{"compound": "Li2Ni3F12 (lithium nickel fluoride)", "space_group": "#2", "system": "element: Li", "method": "r2SCAN", "mean binding energy of lithium in the compound [eV/atom]": 6.90, "average voltage for full Li extraction [V]": 6.90, "(V_filled − V_empty)/V_empty for Li insertion [%]": 2.5, "energy of the fully Li-extracted structure relative to competing phases [meV per atom]": 22, "V_avg for complete Li removal [V]": 6.90}
{"compound": "colquiriite-type CaF6LiV", "space_group": "#163", "system": "element: Li", "method": "r2SCAN", "mean binding energy of lithium in the compound [eV/atom]": 3.83, "average voltage for full Li extraction [V]": 3.83, "(V_filled − V_empty)/V_empty for Li insertion [%]": -1.4, "energy of the fully Li-extracted structure relative to competing phases [meV per atom]": -5, "theoretical gravimetric energy density (Li-ion cathode) [Wh/kg]": 485}
{"compound": "LiInRh4O8 (lithium indium rhodium oxide)", "space_group": "#216", "method": "r2SCAN", "mean binding energy of lithium in the compound [eV/atom]": 3.86, "(V_filled − V_empty)/V_empty for Li insertion [%]": -1.3, "average voltage for full Li extraction [V]": 3.86, "energy of the fully Li-extracted structure relative to competing phases [meV per atom]": 85, "energy above hull after full Li removal [meV per atom]": 85}